Computed values

Compound, Space group, Theory, Result, lab value
Cu1 Ga1 Pd1 Pt1, No. 129, DFT (r2SCAN), volumetric mass density 13.08 g/cc; E_coh 4.64 eV/atom; N(EF) 0.231 per eV per atom, -
AgMo6S8, R-3, DFT (r2SCAN), volumetric mass density 5.69 g/cc; energy relative to competing phases 31 meV atom⁻¹; E_coh 4.77 eV/atom; N(EF) 0.53 per eV per atom, -
Bi2 Na1 Te2 Y3, No. 166, DFT-PBEsol, volumetric mass density 6.55 g/cc; N(EF) 0.12 per eV per atom, -
Bi1 O2 Tl1, No. 15, r²SCAN+rVV10, volumetric mass density 9.05 g/cc; energy relative to competing phases 31 meV atom⁻¹; E_coh 3.73 eV/atom, -
Au1 Li1 S2, No. 131, r²SCAN+rVV10, volumetric mass density 5.59 g/cc; energy relative to competing phases 47 meV atom⁻¹; E_coh 3.46 eV/atom, -
Ti3Te, Pm-3m, DFT (r2SCAN), volumetric mass density 6.38 g/cc; E_coh 4.41 eV/atom; N(EF) 0.962 per eV per atom, -
Ru2 Sc1 Tc1, No. 225, DFT (r2SCAN), volumetric mass density 9.42 g/cc; E_coh 5.83 eV/atom; N(EF) 0.529 per eV per atom, -
As1 Lu1 Pd1, No. 186, DFT (r2SCAN), volumetric mass density 10.42 g/cc; energy relative to competing phases 72 meV atom⁻¹; E_coh 4.95 eV/atom; N(EF) 0.05 per eV per atom, -
Ag2 Ba1 Ge1 S4, No. 121, r²SCAN+rVV10, volumetric mass density 4.95 g/cc; energy relative to competing phases -31 meV atom⁻¹; E_coh 4.05 eV/atom, "density = 4.93 g/cm³ (tetragonal, calculated from X-ray cell)"
B2 Cs1 O6 Ta1, No. 31, DFT (r2SCAN), volumetric mass density 4.90 g/cc; energy relative to competing phases -19 meV atom⁻¹; E_coh 6.60 eV/atom, -
Zr3Ru3SiP2, P-62m, DFT-PBEsol, volumetric mass density 8.14 g/cc; N(EF) 0.52 per eV per atom, -
Bi1 Cs2 F6 Tl1, No. 87, DFT (r2SCAN), volumetric mass density 5.72 g/cc; energy relative to competing phases 13 meV atom⁻¹; E_coh 3.72 eV/atom, -
Br6 Hg1 Tl4, No. 229, r²SCAN+rVV10, volumetric mass density 6.23 g/cc; energy relative to competing phases 95 meV atom⁻¹; E_coh 2.50 eV/atom, -
CsTaF6, Pa-3, DFT (r2SCAN), volumetric mass density 4.63 g/cc; energy relative to competing phases 27 meV atom⁻¹; E_coh 5.25 eV/atom, -
Al1 In4 Pt4, No. 166, DFT (r2SCAN), volumetric mass density 12.74 g/cc; energy relative to competing phases 118 meV atom⁻¹; E_coh 4.60 eV/atom; N(EF) 0.33 per eV per atom, -
magnesium thioaluminate, No. 166, DFT (r2SCAN), volumetric mass density 2.32 g/cc; energy relative to competing phases 28 meV atom⁻¹; E_coh 4.33 eV/atom, -